Simulation summary

| Compound | Symmetry | System | Method | Distance between Ni and its nearest neighbor P in the 0 charge state [angstrom] | Distance of the Ni atom from the lattice site, charge 0 [angstrom] | Distance between Ni and its nearest neighbor P in the -1 charge state [angstrom] | Distance of the Ni atom from the lattice site, charge -1 [angstrom] | Distance between Ni and its nearest neighbor P in the -2 charge state [angstrom] | Distance of the Ni atom from the lattice site, charge -2 [angstrom] |
|---|---|---|---|---|---|---|---|---|---|
| InAlP2 | P-4m2 | Ni on Al's site | DFT-r2SCAN | 2.27 | 0.01 | 2.30 | 0.15 | 2.25 | 0.00 |